Calculated properties

Formula	Space group	System	Theory	Remark	Result
BiCaNaO₄	Pnma	(101) surface	r2SCAN	may be polar	E_surf 0.94 J/m^2
Sn₂Ni₄Lu	I4/mcm	-	r2SCAN+DMFT at 600 K with a fixed double counting	-	spectral weight on magnetic ions normalised to the total at the poorer edge of the DMFT energy gap, assigned 0 if there is no gap or a broad band sets it 0.00 %
Cr₃Sr₄O₁₀	I4/mmm	-	r2SCAN	-	net magnetic moment μ 0.00 μB/atom
Bi₃Ag	P2₁/m	-	r2SCAN+rVV10	-	mean atomic volume 30.9 Å³ per atom
Cu₃BiFr₂F₁₁	Pm	-	r2SCAN+U	-	modulus of rigidity 16 GPa; tensile modulus 42 GPa
MoLu₂O₅	C2/m	-	r2SCAN	-	formation energy per atom -3.22 eV per atom
GaIr₂Mn₅	P-4m2	-	r2SCAN with spin-orbit coupling in second variation	-	orbital magnetic moment of the most magnetic atom (r2SCAN) 0.022 μ_B
Sr2Ge3	P-1	-	r2SCAN	-	net magnetic moment μ 0.00 μB/atom
MoAsO4	Cc	-	r2SCAN+U	-	incompressibility 104 GPa
MgSc2O4	P4122	-	r2SCAN+U	-	mean atomic volume 11.9 Å³ per atom
FeW₁₃Ti₂	R-3m	double counting: fixed, bands: pbesol, kelvin: 600	PBEsol+DMFT at 600 K with a fixed double counting, paramagnetic	-	DMFT-calculated electronic gap of the paramagnet 0.0 eV; effective mass enhancement from dynamical mean-field theory 1.23; γ per formula unit (DMFT) 31.6 mJ/(mol K²); largest PM-state long-lived site magnetic moment along one axis calculated with DMFT 0.78 μ_B; largest DMFT instantaneous on-site magnetic moment (z component) 1.95 μ_B
PbAu2O5	C2/c	-	r2SCAN+rVV10	-	ρ 11.16 g cm⁻³; signed distance to the hull of all other phases (positive above) 166 meV atom⁻¹; energy of cohesion 3.51 eV per atom; DOS at the Fermi level 0.04 per eV per atom
Pt₂Rh₃Fe₃	R-3m	-	r2SCAN	-	formation energy per atom -0.20 eV per atom
MnNi₂O₆	P-31m	-	r2SCAN+U+rVV10	-	incompressibility 80 GPa
AlCu₃P₂	Pna2₁	-	r2SCAN+rVV10	-	mean atomic volume 15.1 Å³ per atom
SrYO2	Pca21	-	r2SCAN+rVV10	-	formation energy per atom -3.13 eV per atom
GaZnCuS₃	I2₁2₁2₁	(110) surface	r2SCAN	-	E_surf 0.55 J/m^2
NbTi₂NiN₅	C2/m	-	r2SCAN	-	formation energy per atom -1.11 eV per atom
VMn₂S₃	Pbcm	-	r2SCAN+rVV10	-	mean atomic volume 16.4 Å³ per atom
TiSi3	P21/m	-	r2SCAN	-	calculated band-gap energy 0.00 eV
SnAu₂Cs₂	I-42d	-	r2SCAN	-	formation energy per atom -0.43 eV per atom
Bi₂SnBe	P4/nmm	-	r2SCAN+rVV10	-	mean atomic volume 26.8 Å³ per atom
MnLaBaF₇	P2₁/c	-	r2SCAN+U	the magnetic order is undecided	largest site-resolved magnetic moment 4.24 μ_B; magnetization 0.40 T; lowest energy among non-FM spin configurations, referenced to FM 0.0 meV per magnetic atom
MoV₂S₆	P6₃/mmc	-	r2SCAN+rVV10	the magnetic order is undecided	largest site-resolved magnetic moment 0.90 μ_B; lowest energy among non-FM spin configurations, referenced to FM -1 meV per magnetic atom